| Crystal | Space group | Case | Theory | Result |
|---|---|---|---|---|
| TiGeO4 | Cmmm | +0.75% uniaxial strain along [001] | rMS-RPBEl | strain energy per atom 0.499 meV atom⁻¹; σ (uniaxial, tension positive) 2.741 GPa |
| zinc-blende SiGe | F-43m | +3.6% biaxial strain parallel to (111), zero out-of-plane strain | GGA-PBEsol | strain energy per atom 32.63 meV atom⁻¹; ⟨σ∥⟩ (tension positive) 6.289 GPa |
| wurtzite GaN | P63mc | +1.2% uniaxial strain along [11-20] | PET-OMat-S (machine-learned potential) | strain energy per atom 1.635 meV atom⁻¹; σ (uniaxial, tension positive) 3.591 GPa |
| zinc-blende cadmium(II) sulfide | - | under +3% shear between [110] and [001] | r²SCAN | strain energy per atom 1.849 meV atom⁻¹; shear stress 0.774 GPa |
| MgGa2Se2Te2 | C2 | +1% (100) biaxial strain | MACE-MPA-0 (machine-learned potential) | strain energy per atom 0.867 meV atom⁻¹; ⟨σ∥⟩ (tension positive) 0.462 GPa |
| Rb2AgRhH6 | P-3m1 | -4.5% (0001) biaxial strain | GGA-PBEsol | strain energy per atom 10.27 meV atom⁻¹; ⟨σ∥⟩ (tension positive) -2.537 GPa |
| Ga2Se2Te | I41md | +0.5% uniaxial strain along [001] | r²SCAN | strain energy per atom 0.093 meV atom⁻¹; σ (uniaxial, tension positive) 0.202 GPa |
| GaAlS3 | Cc | under uniaxial strain of +1% in the [001] direction | GGA-PBEsol | strain energy per atom 0.523 meV atom⁻¹; σ (uniaxial, tension positive) 0.788 GPa |
| AlAsSiSe | P3m1 | under uniaxial strain of -1% in the [11-20] direction | r2SCAN+D3(BJ) | strain energy per atom 0.874 meV atom⁻¹; σ (uniaxial, tension positive) -1.179 GPa |
| hexagonal lanthanum(III) oxide | - | under uniaxial strain of +1.5% in the [1-100] direction | GGA-PBEsol | strain energy per atom 0.978 meV atom⁻¹; σ (uniaxial, tension positive) 1.309 GPa |
| PbSe2 | I4/mcm | +0.75% uniaxial strain along [100] | r²SCAN | strain energy per atom 0.108 meV atom⁻¹; σ (uniaxial, tension positive) 0.166 GPa |
| K3InI4 | I4/mmm | under uniaxial strain of +2% in the [100] direction | SevenNet-0 (machine-learned potential) | strain energy per atom 1.293 meV atom⁻¹; σ (uniaxial, tension positive) 0.430 GPa |